r2SCAN gives the (100) surface of Cu (Fm-3m) a WF of 4.56 eV. When it is measured, the work function is 4.59 eV (fcc, single crystal, (100) face, photoemission).

r2SCAN predicts that a (100)-oriented surface of ThCoC2 (Amm2) (no spin) has a WF of 2.61 eV.

r2SCAN gives a (001)-oriented surface of Ir2Si (Pnma) a WF of 5.05 eV.

r2SCAN predicts that a (11-23)-oriented surface of Mg2PtCu3 (R-3m) has a WF of 4.15 eV.

r2SCAN predicts that a (211)-oriented surface of C15 TaV2 has a WF of 4.03 eV.

r2SCAN gives a (210)-oriented surface of Lu2IrIn (Fm-3m) a WF of 3.55 eV.

r2SCAN predicts that the (010) surface of Hf2ZrC2 (C2/m) has a WF of 3.28 eV.

r2SCAN gives a (211)-oriented surface of ScHf3O (Pm-3m) a WF of 3.65 eV.

r2SCAN+rVV10 predicts that the (01-12) surface of α-Hg (R-3m) has a WF of 4.31 eV. Measurements on Hg (solid, R-3m) find a work function of 4.43 eV (polycrystal, 173 K).

r2SCAN predicts that the (010) surface of TiVIr2 (Cmcm) has a WF of 4.40 eV.

r2SCAN gives a (101)-oriented surface of ZrNi4Ge2 (P42/mnm) (no spin) a WF of 3.90 eV.

r2SCAN predicts that a (10-1)-oriented surface of Zr3NiGe3 (C2/m) (no spin) has a WF of 3.63 eV.